Calculated properties

Crystal, Functional, Remark, "Standard deviation among sites of the energy per H to fill the vacancy from gaseous H₂, empty vacancy at q = 0, filled vacancy at q = +1, Fermi level at the conduction band edge [eV]", "Standard deviation among sites of the energy per H to fill the vacancy from gaseous H₂, empty vacancy at q = +2, filled vacancy at q = +1, Fermi level at the conduction band edge [eV]"
H_O in a-InSnO (In:Sn = 1:1), DD-PBE0, a learned potential made the glass; not checked against measurements, 0.35, 0.37